## F-doped Σ5 (001) twist grain boundary in fcc Rh, most stable site, solute coverage of 1 atom per 0.72 nm²
DFT (r2SCAN) results
shortest F-Rh distance from the solute: 2.07 Å
Bader charge of the F solute: -0.68 e
Voronoi volume of the F solute: 14.8 Å³